Computed values

Calculations on a neutral V_Sc center (site 1 of 3) in O6Sc3Y (R3) (cell size N_atoms = 40) with PBE yield an average outward displacement of the defect's nearest neighbors of 0.284 Å and a maximum displacement of a host atom from its unrelaxed position of 0.395 Å. With PBE+D3(BJ), we obtain for a neutral V_Zr center in ordered Hf0.5Zr0.5Se2 (P-3m1) (cell size N_atoms = 36) an average outward displacement of the defect's nearest neighbors of -0.127 Å and a maximum displacement of a host atom from its unrelaxed position of 0.143 Å. Calculations on a neutral V_Sc center in half-Heusler PtSbSc (cell size N_atoms = 24) with PBE yield an average outward displacement of the defect's nearest neighbors of 0.071 Å and a maximum displacement of a host atom from its unrelaxed position of 0.071 Å. With r2SCAN+D3(BJ), we obtain for a neutral Sb vacancy (site 2 of 2) in Bi2Sb2Se3Te3 (Cm) (30-atom cell) an average outward displacement of the defect's nearest neighbors of 0.018 Å and a maximum displacement of a host atom from its unrelaxed position of 0.188 Å. With r2SCAN, we obtain for a neutral V_Ti center in HfN5Ti2Zr2 (C2/m) (cell size N_atoms = 30) an average outward displacement of the defect's nearest neighbors of 0.129 Å and a maximum displacement of a host atom from its unrelaxed position of 0.167 Å. With r2SCAN, we obtain for a neutral Hg-on-Mg antisite (8-fold site) in Mg5Hg3 (P63/mcm) (32-atom cell) an average outward displacement of the defect's nearest neighbors of 0.058 Å and a maximum displacement of a host atom from its unrelaxed position of 0.095 Å. Calculations on a neutral Sn vacancy in SnSiO4 (Cmmm) (under +1% of biaxial strain in the (001) plane ({001} on the underlying tetragonal axes), 24-atom cell) with PBEsol yield an average outward displacement of the defect's nearest neighbors of 0.120 Å and a maximum displacement of a host atom from its unrelaxed position of 0.364 Å. With PBE, we obtain for a neutral W_Ta center in TaW2 (Fmmm) (-1.2% biaxial strain in the (001) plane (cubic {110}), 36-atom supercell) an average outward displacement of the defect's nearest neighbors of -0.011 Å and a maximum displacement of a host atom from its unrelaxed position of 0.022 Å. Calculations on a neutral V_Te center (next to 4 Cd) in Cd2Te3Zn (P3m1) (cell size N_atoms = 24) with PBE yield an average outward displacement of the defect's nearest neighbors of -0.097 Å and a maximum displacement of a host atom from its unrelaxed position of 1.248 Å. With r2SCAN, we obtain for a neutral V_As center (site 3 of 3) in As6Nb5Ta (P-6m2) (cell size N_atoms = 36) an average outward displacement of the defect's nearest neighbors of -0.018 Å and a maximum displacement of a host atom from its unrelaxed position of 0.044 Å. Calculations on a neutral V_O center (next to 3 Mg and 1 Zn) in ordered Mg0.5Zn0.5O (Cm) (32-atom simulation cell, -2% equibiaxial strain parallel to (10-10)) with PBE yield an average outward displacement of the defect's nearest neighbors of -0.070 Å and a maximum displacement of a host atom from its unrelaxed position of 0.360 Å. With PBE, we obtain for a neutral Zn_Ge center in GeO6SnZn2 (R3) (cell size N_atoms = 40) an average outward displacement of the defect's nearest neighbors of 0.122 Å and a maximum displacement of a host atom from its unrelaxed position of 0.188 Å. With PBE, we obtain for a neutral Ga_Sb center (next to 3 Al and 1 Ga) in ordered Ga0.5Al0.5Sb (R3m) (cell size N_atoms = 28) an average outward displacement of the defect's nearest neighbors of -0.162 Å and a maximum displacement of a host atom from its unrelaxed position of 0.218 Å. With PBE+D3(BJ), we obtain for a neutral V_S center (site 2 of 3) in ordered GaSe0.25S0.75 (P3m1) (cell size N_atoms = 32) an average outward displacement of the defect's nearest neighbors of -0.193 Å and a maximum displacement of a host atom from its unrelaxed position of 0.196 Å. With PBE, we obtain for a neutral Cu vacancy (16-fold site) in LuCu5 (F-43m) (24-atom cell) an average outward displacement of the defect's nearest neighbors of 0.023 Å and a maximum displacement of a host atom from its unrelaxed position of 0.030 Å. Calculations on a neutral V_Ge center (site 3 of 5) in ordered Si0.5Ge2.5N4 (Pm) (cell size N_atoms = 28) with r2SCAN yield an average outward displacement of the defect's nearest neighbors of 0.053 Å and a maximum displacement of a host atom from its unrelaxed position of 0.233 Å.